First-principles data

According to r²SCAN+rVV10, wurtzite ZnO co-doped with Na (4.17% of cation sites) and B (4.17% of cation sites) (0 GPa, Zn44Na2B2O48 quasirandom supercell, single configuration) has a mean Bader charge of Zn of 1.29 e, a mean Bader charge of Na of 0.85 e, a mean Bader charge of B of 2.41 e and a mean Bader charge of O of -1.32 e.
At the harmonic transition-state theory on rev-vdW-DF2 level, the Langmuir–Hinshelwood reaction of Ta(NH2)F5* with H* yielding Ta(NH2)F4* and HF* on N-terminated epsilon-TaN(10-11) (remark: this method missed its lab check on barriers; a bond is so stretched that an adsorbate may be little more than its pieces; freeing the products takes more than this barrier; the barrier may be far too high, as the path may not begin at the reactant's lowest pose; the path may not begin at the reactant's pose; only an estimate, as no saddle converged; a reactant or product has no intact minimum) shows a log10 of the forward rate constant in s⁻¹ (200 °C, per site at unit coverages) of -3.1, a log10 of the forward rate constant in s⁻¹ (300 °C, per site at unit coverages) of -0.3 and a log10 of the forward rate constant in s⁻¹ (400 °C, per site at unit coverages) of 1.7.
According to r²SCAN with HSE06 band edges, an interstitial Cr atom (Cr_{i}) in ZrO2 [#137] (remark: a lower state may be missing; less sure for a partly filled d or f shell; the host's gap may be too narrow) has a transition level above valence band (+1/0) of 4.78 eV and a transition level below conduction band (+1/0) of 0.93 eV.
At the RPBE//r²SCAN+rVV10 level, the reaction SiH2Cl2(g) → SiHCl2* + H* (dissociative adsorption) at the two atoms of one dimer (bare Ge and bare Ge) on clean Si(001)-(2×1) with a top layer of Ge (cell cross-section 2.36 nm² parallel to the surface) (remark: not checked against measurements) shows an adsorption energy before reaction (negative if bound) of 0.16 eV and a reaction energy (from the separated reactants to the product) of -0.78 eV.
At the ωB97M-V//r²SCAN+rVV10 level, the reaction Y(hfac)3* + 3 H* (on O) → Y vacancy holding 3 H + Y(hfac)3(g) at a top Y atom (originally bonded to 5 O) on adsorbate-free Y2O3(111) (bixbyite) (simulation cell with a 1.94 nm² cross-section parallel to the surface) (remark: not checked against measurements; a state may be metastable) shows a desorption energy of the etch product of 6.80 eV.
At the r2SCAN level, polar orthorhombic (Pca21) ZrO2 with Gd on 12.5% of the cation sites and compensating vacancies on 3.12% of the O sites (stress-free, one Zr28Gd4O62 SQS, monodomain, 1 = long axis, 3 = polarization direction with fluorite as the nonpolar reference) (remark: not checked against measurements; a more distorted form of the stress-free polar phase is lower) shows an elastic constant C11 of 321 GPa, an elastic constant C22 of 356 GPa, an elastic constant C33 of 370 GPa, an elastic constant C23 of 131 GPa, an elastic constant C13 of 111 GPa and an elastic constant C12 of 133 GPa.
At the PBEsol level, Si [#227] (under uniaxial compression along [111], all other stress components relaxed) shows a true compressive stress (at 0.8% compressive strain) of 1.41 GPa, a true compressive stress (at 2% compressive strain) of 3.55 GPa, a true compressive stress (at 4% compressive strain) of 7.12 GPa, a true compressive stress (at 6% compressive strain) of 10.5 GPa, a true compressive stress (at 8% compressive strain) of 13.5 GPa and a true compressive stress (at 10% compressive strain) of 16.2 GPa.
At the optB88-vdW//r²SCAN+rVV10 level, the reaction O-H* + HfI4 → O-HfI3* + HI on OH- and NH-terminated β-Si3N4(0001) (6.0 OH/nm², 6.0 NH/nm²) (cell footprint 1.50 nm²) (remark: r2SCAN+rVV10 missed its lab check on barriers; a lower path may exist; includes a surface proton's move; the slab has a lower form) shows an activation barrier (from the adsorbed state) of 1.57 eV.
According to ωB97M-V/SMD//B3LYP-D4, the aqueous cleavage of the Si-N bond of Si(NH2)2F-NHSiH3 (a cluster model of silicon nitride) by OH⁻ (no further explicit waters, etchant at 1 mol/L, associative path) (remark: this method missed its lab check; with so few waters the separated reactants lie too high, so the etchant seems too reactive) has an electronic energy of the reactant complex relative to the separated reactants of -26.2 kJ/mol, an electronic energy of the first transition state relative to the separated reactants (Si-O forms) of 0.0 kJ/mol, an electronic energy of the intermediate relative to the separated reactants (adduct) of -91.4 kJ/mol, an electronic energy of the second transition state relative to the separated reactants (Si-N breaks and H transfer) of -5.6 kJ/mol and an electronic energy of the product complex relative to the separated reactants of -90.9 kJ/mol.
According to LAK on r²SCAN geometries, a Ga atom (bonded to 4 O at 1.83 to 1.87 Å) (the lower in coupling of 2 such) in amorphous InGaZnO4 of low density (4.75 g/cm³) (defect-free, quenched sample 5) (remark: such values missed their lab check; a learned potential made the glass) has a quadrupole coupling C_Q of ⁷¹Ga of -10.0 MHz.
According to r²SCAN+rVV10, a surface Ti atom (bonded to 5 N, and to Cl of the adsorbate; 0.1 Å below the adsorbate-free surface's top heavy atom; one of 3 alike) beside reacted Si(nPr)Cl3 (split into C3H7Cl2Si (on Ti) and Cl (on Ti)) on bare (100) face of TiN (adsorbed at a surface density of 0.86 × 10¹⁴ per cm²) (remark: other products may be lower) has a shortest bond length Ti-N of 2.05 Å, a longest bond length Ti-N of 2.13 Å and a bond length Ti-Cl (to the adsorbate) of 2.74 Å.
According to PBEsol + Kubo-Greenwood, randomly located aluminum vacancy defects (V_Al) in Al2Y [#227] (Al-site fraction 9%, overall site fraction 5.9/100, no phonons, direction-averaged) (remark: not checked against measurements) has a residual resistivity of 106 μΩ cm and a residual resistivity per defect concentration of 18 μΩ cm per % of sites.